SiO2 on Si(110), Si vacancy (charge -2; 2.9 Å into the Si from the interface; nearest its centre are Si at 1.3 Å, Si at 2.1 Å and Si at 2.1 Å) in a stack by PBEsol on HSE06 geometries (remark: atoms' shifts narrowly missed their lab check; one small model of the interface) → initial-state contribution to the defect-induced Si 2p binding-energy shift of an atom 3.5 Å from the defect's center -0.62 eV, defect-induced Si 2p XPS binding energy shift in the initial-state approximation for the one atom of the lower-valued of 2 types located 3.6 Å from the center of the defect -0.68 eV, initial-state Si 2p core-electron binding energy shift (ΔCEBE) induced by the defect on one atom lying 3.6 Å from its centre, the higher in value of 2 classes at that radius -0.50 eV, initial-state contribution to the defect-induced Si 2p binding-energy shift of an atom 3.7 Å from the defect's center -0.52 eV, defect-induced ΔEB(Si 2p) (initial state, averaged over 3 atoms 3.8 Å from the defect center) -0.67 eV, average initial-state Si 2p BE shift due to the defect for the 2 atoms in the lower-valued of 2 groups 3.9 Å from its center -0.66 eV